Computed values

Crystal, Case, Theory, Remark, Effective coordination number of Pb, Mean bond distance of Pb to its bonded neighbours [Å], Effective coordination number of Hf, Mean bond distance of Hf to its bonded neighbours [Å], Effective coordination number of O, Mean bond distance of O to its bonded neighbours [Å]
"tetragonal (P42/nmc) phase of HfO2 doped with Pb on 3.12% of cation sites, with 1.56% of the O sites vacant for charge compensation", "0 GPa, Hf31PbO63 quasirandom supercell, single configuration", r²SCAN+rVV10, "the tetragonal cell is distorted, and is tetragonal only on average", 6.3, 2.456, 6.7, 2.134, 3.4, 2.138